Zr₃MgN (space group No. 221), element: Zr
functional: r²SCAN, harmonic
square root of the one-axis MSD of zirconium atoms at 298 K calculated with the r²SCAN functional: 0.076 Å